Task: estimate the PBEsol ΔSCF on r2SCAN+rVV10 geometries result for an O atom (bonded to C and Si, and to Ge of the surface) of intact adsorbed Si(OEt)4 on bare Ge(100) p(2×2) surface with tilted dimers (adsorbate coverage of 0.78 per nm²) (remark: not checked against measurements).
Answer: ΔBE(O 1s) vs. O bonded to C and Si in TEOS(g) 0.26 eV

Task: estimate the BEEF-vdW on rev-vdW-DF2 geometries result for an ordered monolayer of the phosphonic acid C11H26NO3P (R-PO(OH)2 → RPO3H* + ½ H2, R = 11-aminoundecyl) on bare Ni(111) (3.21 molecules per nm², 1 per cell) (remark: this kind of calculation missed its lab check; such changes were mostly too negative).
Answer: work-function modification Δϕ due to the coating -1.34 eV

Q: What does LAK on r2SCAN geometries give for an In atom (bonded to 5 O; 3.72 Å from the defect) at interstitial H (charge -1; as H on metal; nearest metals In at 1.7 Å, Zn at 1.8 Å, In at 2.1 Å, In at 3.3 Å and In at 3.4 Å) in amorphous In-Zn oxide (In:Zn = 2:1) (remark: such values missed their lab check, which had only other elements; a learned potential made the glass; usually not the lowest form at this charge)?
A: The C_Q (e²qQ/h) of ¹¹⁵In is -163 MHz.

Task: estimate the PBEsol on rescaled r2SCAN geometries result for cleavage along a (111) plane doped with Al at Co sites in CoSi₂ (cobalt disilicide) (Fm-3m) (CaF2-type structure, Al areal density 2.05 nm⁻² or 1 per 4 in-plane primitive cells, neutral supercell, cut between layers spaced 1.53 Å, Si outermost on both faces) (remark: not checked against measurements).
Answer: E_seg per Al atom (bulk → relaxed cleavage surface, negative values weaken cohesion) -1.17 eV, relative change in relaxed work of separation with respect to the pure crystal -11.2 % and Griffith work of fracture after relaxation (both fracture surfaces together) 3.04 J/m^2

Task: estimate the r2SCAN on r2SCAN+rVV10 geometries result for a Pca2_1 HfO₂ (010) slab in vacuum (6 cation layers) (polar axis c, 2×1 cell, bare, doped with 1 Si for Hf per 53 Å² cell, dopants in the outermost cation layer at the face with the higher vacuum level before doping) (remark: not checked against measurements).
Answer: Si substitution energy referenced to α-cristobalite (taken up) and monoclinic HfO₂ (given off) -0.311 eV per Si and vacuum-level step of the doped film minus that of the undoped film (each as the originally higher-level face minus the other) -0.17 eV

Q: What does PBEsol ΔSCF on HSE06 geometries give for a Si atom (bonded to 2 Si at 2.35 to 2.59 Å and 2 Ge at 2.38 to 2.49 Å; 2.1 Å from the defect's centre; 3.5 Å into the Si0.5Ge0.5 from the interface) at a Ge vacancy (charge -2; 2.1 Å into the Si0.5Ge0.5 from the interface) in a stack of pseudomorphic Si0.5Ge0.5 on Si(001) (remark: atoms' shifts narrowly missed their lab check; one small model of the interface; the frozen core made Si's shifts 12% too large in test molecules)?
A: The ΔBE(Si 2p) vs. the interior average of defect-free Si₀.₅Ge₀.₅ is -0.56 eV, the initial-state component of the Si 2p binding-energy shift, referenced to the average peak position inside the pristine Si₀.₅Ge₀.₅ is -0.36 eV and the total Si 2p BE shift minus its initial-state part (ref. mean line inside defect-free Si₀.₅Ge₀.₅) is -0.20 eV.

Task: estimate the HSE06 result for interstitial O atom in the vicinity of the a-ZrO₂/a-Al₂O₃ interface (host a-Al₂O₃, depth from interface 2: 5.1 Å, bonded neighbors: 2 O at q = +2, 3 Al at q = -2, Fermi level: VBM of a-ZrO₂, reservoir: O₂ molecules) (remark: one site in one model; the defect moves or rebonds away from this site; not checked against measurements).
Answer: formation energy for a defect charge of 0 1.09 eV and formation energy for a defect charge of -1 3.34 eV

Task: estimate the HISS result for a complex of substitutional platinum and substitutional selenium in Si (silicon) (M_tot = 1 μ_B at q = +1, M_tot = 2 μ_B at q = 0) (remark: the spin is unsure; this method missed its lab check).
Answer: transition level ε(+1/0) measured from the VBM 0.86 eV and donor ionization energy (+1/0) 0.56 eV

Task: estimate the r2SCAN result for an added Rh atom in a-CaMgSi₂O₆ (E_F halfway between the valence and conduction band edges) (remark: not checked against measurements; a learned potential made the glass).
Answer: q of the most stable charge state 1 e

Q: What does RPBE give for C diffusion along the Σ13 (510)[001] symmetric tilt grain boundary in fcc Cu (remark: the same calculation in r2SCAN missed its lab check)?
A: The total activation energy for diffusion along [001] is 0.53 eV, the total activation energy for diffusion along [1-50] is 1.24 eV, the minimum activation energy over directions, referenced to bulk diffusion is -0.53 eV and the ΔQ + E_seg for the direction of lowest activation energy, with ΔQ = Q_gb − Q_bulk is -1.28 eV.

Q: What does RPBE give for an isolated Ir adatom on an (210)-oriented fcc Ir surface (unreconstructed) (remark: the same calculation in r2SCAN missed its lab check; this ideal face wouldn't be stable in equilibrium)?
A: The migration barrier along [001] is 1.31 eV and the E_m⊥, migration barrier perpendicular to the [001] direction is 1.61 eV.

Task: estimate the PBE0-D4//rev-vdW-DF2 result for solid Ca(dme)(C5H5)2 (molecular crystal, space group Fdd2, 2 formula units per primitive cell) (remark: the same calculation in rev-vdW-DF2 missed its lab check on differences between like compounds).
Answer: vibrationless sublimation energy Δ_subE at 0 K 119.9 kJ mol⁻¹, enthalpy of sublimation at 298 K 113.7 kJ mol⁻¹ and D4 dispersion correction to the static sublimation energy 98.8 kJ mol⁻¹